C₁₂H₁₂BBrCdN₈ [P4/n] by r2SCAN+rVV10 => nearest neighbours (C–H) 1.08 Å, nearest neighbours (C–N) 1.32 Å, nearest neighbours (B–N) 1.55 Å, nearest neighbours (Cd–N) 2.30 Å, nearest neighbours (Cd–Br) 2.82 Å
CsRbAgBi [P2₁/m] by r2SCAN+rVV10 => calculated least direct gap 1.24 eV, calculated band gap with spin-orbit coupling 1.01 eV
Ag₂SbBr₅ [Cm] by r2SCAN+rVV10 => mean Bader charge (Ag) 0.46 e, mean Bader charge (Sb) 1.36 e, mean Bader charge (Br) -0.46 e
BaAl₅ [P6/mmm] by r2SCAN => energy of formation -0.16 eV per atom
Cd₂OSe [I4̄2d] by r2SCAN => mean Bader charge (Cd) 1.02 e, mean Bader charge (O) -1.20 e, mean Bader charge (Se) -0.83 e
TiMo₁₁ [Cmmm] by r2SCAN => elastic constant (C11) 405 GPa, elastic constant (C12) 214 GPa, elastic constant (C13) 154 GPa, elastic constant (C22) 409 GPa, elastic constant (C23) 152 GPa, elastic constant (C33) 468 GPa
C₆H₉NO₅S [P2₁] by r2SCAN+rVV10 => gap slope with pressure -74.0 meV/GPa, calculated gap slope with log volume 1.46 eV, calculated least direct gap slope with log volume 1.71 eV, hydrostatic bulk modulus 19.7 GPa
BaSrMgZn [F4̄3m] by r2SCAN => states at the Fermi level 0.80 per eV per atom
BaPd₂InSb [P4/nmm] by r2SCAN+rVV10 => energy of formation -0.74 eV per atom
Li₃CuNp₂S₆ [C2/m] by r2SCAN => sizes of spin moments (with spin-orbit coupling, Np) 2.76 μB
C₁₀H₁₈N₂O₃ [P2₁] by r2SCAN+rVV10 => nearest neighbours (H–N) 1.03 Å, nearest neighbours (C–H) 1.08 Å, nearest neighbours (C–O) 1.24 Å, nearest neighbours (C–N) 1.36 Å
Zn₂Ti₃O₈ [R3̄m] by HSE06 => calculated least direct gap 3.80 eV, calculated band gap with spin-orbit coupling 3.60 eV
ScMg₂ [P6/mmm] by r2SCAN => electrons per atom (filled shells, Sc 3d) 2.1, band centre from the Fermi level (filled shells, Sc 3d) -0.94 eV
BaGeSe2 [Pmc21] by r2SCAN+rVV10 => shear modulus 23.0 GPa, Young's modulus 57.7 GPa, Poisson ratio 0.25, density 5.31 g/cm³, hydrostatic bulk modulus 39.0 GPa, universal anisotropy index 0.43
HgAsP [P1̄] by r2SCAN+rVV10 => mean Bader charge (Hg) 0.05 e, mean Bader charge (As) 0.12 e, mean Bader charge (P) -0.16 e
Mg₆Ir₇Al₁₆ [Fm3̄m], recoil-free γ-ray resonance absorption by iridium-193 by r2SCAN => mean isomer shift against Ir metal 0.91 mm/s
K₂NaInSb₂ [Cmce] by r2SCAN+rVV10 => elastic constant (C44) 10.2 GPa, elastic constant (C55) 20.9 GPa, elastic constant (C66) 9.7 GPa
Ca₃FeAlZr₂SiO₁₂ [I4̄2d] by r2SCAN+U => electron mass (along c) 46 m_e
LaPtCuSi2 [I-4m2] by r2SCAN => states at Fermi level with spin-orbit coupling 0.38 per eV per atom, cohesive energy with spin-orbit coupling 5.31 eV/atom
MgTiO3 [I4/mcm] by r2SCAN => electron mass (in the ab plane) 1.6 m_e, electron mass (along c) 0.46 m_e
BaAcGa3O7 [Cmm2] by r2SCAN => electrons per atom (filled shells, Ac 6d) 1.0, band centre from the valence band top (filled shells, Ac 6d) -2.01 eV, electrons per atom (filled shells, Ac 5f) 0.4, band centre from the valence band top (filled shells, Ac 5f) -1.72 eV, electrons per atom (filled shells, O 2p) 5.0, band centre from the valence band top (filled shells, O 2p) -1.59 eV
Mg₉InBi₂ [P4/mmm] by r2SCAN => absorption of a small sphere in water (400 to 700 nm) 10 μm²/μm³, absorption of a small sphere in water (700 to 1350 nm) 3.6 μm²/μm³
C₂₄H₂₀Cd₂Cl₂N₁₂O₂ [P1̄] by r2SCAN+rVV10 => hole mass (along b) 2.3 m_e
HgGeS₃ [P1̄] by r2SCAN+rVV10 => electron density of states mass 1.6 m_e, effective density of conduction states at 300 K 5.3e+19 per cm³, distance to the next conduction band 0.42 eV, hole mass 2.0 m_e, hole density of states mass 3.5 m_e, effective density of valence states at 300 K 1.7e+20 per cm³
platinum monoxide (PtO) [P4₂/mmc] by HSE06 => calculated least direct gap 1.03 eV, calculated band gap with spin-orbit coupling 0.97 eV, calculated least direct gap with spin-orbit coupling 0.97 eV [experiment: PtO (phase not stated): band gap 1.3 eV (anodic passive film on the metal)]
MnPaNpO6 [P21/c] by r2SCAN+U => energy of formation -3.20 eV per atom
Ca4IrGa [C2/c] by r2SCAN => density 4.13 g/cm³
Al₂(AsO₄)(OH)₃ [C2/m] by r2SCAN => distance to the next valence band 0.01 eV
Tl₃Bi₂NpS₆ [C2/m] by r2SCAN+rVV10 => nearest neighbours (Bi–S) 2.82 Å, nearest neighbours (Np–S) 2.82 Å, nearest neighbours (Tl–S) 3.19 Å
KInCr₂O₈ [R3̄] by r2SCAN => calculated band gap 2.94 eV
Na₆MnTe₄ [P6₃mc] by r2SCAN+rVV10 => shear modulus 8.5 GPa, Young's modulus 22.6 GPa, Poisson ratio 0.33, density 3.54 g/cm³, hydrostatic bulk modulus 21.8 GPa, universal anisotropy index 0.12
LaMo2SbO9 [C2/c] by r2SCAN shifted to the HSE06 gap => refractive index at long wavelengths 1.99, electronic permittivity 3.98, refractive index at 589 nm 2.05, birefringence at long wavelengths 0.028, birefringence at 589 nm 0.032, Abbe number 24